Calculated properties

Compound & Symmetry & Method & Result \\
\hline
Rb2MnH5 & P4/mmm & DFT (r2SCAN) & largest spin moment within a sphere 2.87 μB \\
CoAu2InO6 & C2/c & r2SCAN+U & mean Bader basin volume (Co) 7.8 Å³; mean Bader basin volume (Au) 15.4 Å³; mean Bader basin volume (In) 12.0 Å³; mean Bader basin volume (O) 10.6 Å³ \\